Calculated properties

LDA run on ordered Mg₀.₂₅Zn₀.₇₅O (space group Cc) finished: effective mass of electrons = 0.22 m0
PBE+D3(BJ) run on InNbS₂Se₂ (space group Pm), +1.5% uniaxial strain along [001] finished: lattice parameter a = 5.780 Å, lattice constant b = 3.579 Å, cell length c = 6.753 Å, mass density = 5.112 g/cm^3, mean nearest-neighbor separation = 2.523 Å, d_min(Se–first shell) = 2.644 Å
PBE run on Al₂O₃ (space group Fdd2) finished: bulk modulus = 192 GPa; vs expt.: Al2O3 (phase not stated): bulk modulus 252.1 GPa (adiabatic, ultrasonic)
HSE06@PBE run on ordered Mg₀.₅Zn₀.₅Se (space group R3m) finished: calculated lowest direct band-gap energy E_dir = 2.465 eV